| Compound | Case | Theory | Remark | Result |
|---|---|---|---|---|
| surface reaction AlI₂_ads → AlI_ads + I_ads on NiAl(110), Al/Ni termination | - | rev-vdW-DF2 | this method missed its lab check | activation barrier from the adsorbed reactant 0.09 eV |
| β-Si₃N₄ | Hf on the Si site (HfSi), neutral | hybrid DFT (HSE06) | its small supercell probably lowers the symmetry | distance from Hf to N (the 3 nearest N) 1.97 Å; stretching force constant between Hf and N (the 3 nearest N) 20.2 eV/Å²; distance from Hf to N (the 4th nearest N) 1.99 Å; stretching force constant between Hf and N (the 4th nearest N) 18.2 eV/Å² |
| gaseous MnCl(CO) | name: carbonylchloromanganese | ωB97M-V//ωB97X-D3(BJ) | - | ground-state spin multiplicity 5 |
| hafnium-doped R3m InGaZnO₄ with a dopant concentration of 1.4×10²¹ cm⁻³ (11.1% of the gallium sites) | crystal with Ga and Zn in separate layers, periodic array of neutral dopants, at the undoped r2SCAN lattice | DFT (r2SCAN) | not checked against measurements | mean linear lattice strain if the cell were freed 0.582 %; lattice strain along c if the cell were freed 0.545 %; lattice strain perpendicular to c if the cell were freed 0.601 %; linear lattice strain per dopant density 4.27 Å³; calculated change in the band gap from the dopants' lattice strain alone -0.066 eV |